Simulation summary

alpha-Al₂O₃ (R3̄c, rhombohedral), beryllium substitutional on aluminum, energetically preferred configuration in each charge state
functional: HSE06
remark: not checked against measurements
relaxation volume of the defect with charge +1, electron chemical potential at the VBM: 1.7 Å^3
relaxation volume ΔV_rel of the +1 charge state, Fermi energy at the conduction band edge: 9.9 Å^3

SiC (F-43m), Pb on Si's site at the intrinsic stacking fault on (111), charge 0
functional: r2SCAN (VASP)
defect relaxation volume away from the fault, in the bulk-like region: 12.4 Å^3

monoclinic ZrO2 (P21/c), Ta on Zr's site, in its lowest form at each charge
functional: r2SCAN
remark: not checked against measurements
relaxation volume of the defect with charge +1, electron chemical potential at the VBM: -5.0 Å^3
relaxation volume ΔV_rel of the +1 charge state, Fermi energy at the conduction band edge: -4.8 Å^3
dE_f/dε_∥ ((001) biaxial strain, tension positive, charge state +1, E_F = E_VBM): 105 meV/%
strain derivative of the defect formation energy under uniaxial tension along [100], charge state +1, Fermi level at the VBM: 60 meV/%

baddeleyite-type HfO₂, lanthanum substitutional on hafnium, energetically preferred configuration in each charge state
functional: DD-r2SCAN
remark: not checked against measurements
Ω_rel at q = 0: 13.2 Å^3

β-Si₃N₄, selenium substitutional on nitrogen, energetically preferred configuration in each charge state
functional: DD-r2SCAN
remark: not checked against measurements
relaxation volume of the defect with charge +1, electron chemical potential at the VBM: 11.4 Å^3
relaxation volume ΔV_rel of the +1 charge state, Fermi energy at the conduction band edge: 13.7 Å^3
dE_f/dε_∥ ((001) biaxial strain, tension positive, charge state +1, E_F = E_VBM): -283 meV/%
minimum ∂E_form/∂ε over orientations, uniaxial tension along [100] with lateral relaxation, charge state +1, Fermi level at E_v: -206 meV/%
maximum strain derivative of the defect formation energy over orientations, uniaxial tension along [100], charge state +1, Fermi level at the VBM: 11 meV/%

Si, hydrogen interstitial paired with substitutional nitrogen, energetically preferred configuration in each charge state
functional: r2SCAN
Ω_rel at q = 0: -13.6 Å^3
rate of change of formation energy with (001) in-plane biaxial tensile strain at charge 0: 104 meV/%
dE_f/dε for uniaxial stress ∥ [110] (ε > 0 in tension, q = 0, min. over orientations): -35 meV/%
highest slope of formation energy vs. tensile strain among defect orientations, uniaxial stress along [110], charge 0: 133 meV/%

AlN, aluminum vacancy paired with an yttrium substitutional on aluminum, in the most stable geometry along its diffusion pathway
functional: HSE06
remark: a rival form or path lies close; not checked against measurements
relaxation volume of the defect with charge -3, electron chemical potential at the VBM: 17.2 Å^3
relaxation volume ΔV_rel of the -3 charge state, Fermi energy at the conduction band edge: -3.8 Å^3

Rh, magnesium–vacancy pair, in the most stable geometry along its diffusion pathway
functional: r2SCAN
remark: the same calculation in PBEsol missed its lab check
V_rel: -2.7 Å^3

InGaZnO₄ (P2/m, monoclinic), boron interstitial, ordered cation arrangement, most stable configuration along its hopping path
functional: HSE06
remark: a rival form or path lies close; not checked against measurements
relaxation volume of the defect with charge +3, electron chemical potential at the VBM: 20.3 Å^3
relaxation volume ΔV_rel of the +3 charge state, Fermi energy at the conduction band edge: 31.4 Å^3

β-Ga₂O₃, cobalt substitutional on gallium, energetically preferred configuration in each charge state
functional: HSE06
remark: not checked against measurements
relaxation volume of the defect with charge +1, electron chemical potential at the VBM: -5.1 Å^3
relaxation volume ΔV_rel of the +1 charge state, Fermi energy at the conduction band edge: 2.3 Å^3

GaN, hydrogen interstitial paired with a gallium vacancy, energetically preferred configuration in each charge state
functional: DD-r2SCAN
remark: not checked against measurements
relaxation volume of the defect with charge -1, electron chemical potential at the VBM: 2.2 Å^3
relaxation volume ΔV_rel of the -1 charge state, Fermi energy at the conduction band edge: -3.9 Å^3
dE_f/dε_∥ ((001) biaxial strain, tension positive, charge state -1, E_F = E_VBM): -2 meV/%
minimum ∂E_form/∂ε over orientations, uniaxial tension along [100] with lateral relaxation, charge state -1, Fermi level at E_v: -4 meV/%
maximum strain derivative of the defect formation energy over orientations, uniaxial tension along [100], charge state -1, Fermi level at the VBM: 5 meV/%

Mo, substitutional niobium
functional: PBEsol
remark: this method missed its lab check
V_rel: 1.9 Å^3
strain derivative of the formation energy under tensile biaxial strain in the (110) plane: -36 meV/%
dE_f/dε (uniaxial stress ∥ [100], tensile ε > 0): -16 meV/%

Ir, palladium–vacancy pair, in the most stable geometry along its diffusion pathway
functional: RPBE
remark: the same calculation in PBEsol missed its lab check
V_rel: -4.6 Å^3

rutile GeO₂ (P4₂/mnm, tetragonal), titanium substitutional on germanium, energetically preferred configuration in each charge state
functional: DD-r2SCAN
remark: not checked against measurements
relaxation volume of the defect with charge -1, electron chemical potential at the VBM: 6.2 Å^3
relaxation volume ΔV_rel of the -1 charge state, Fermi energy at the conduction band edge: -2.1 Å^3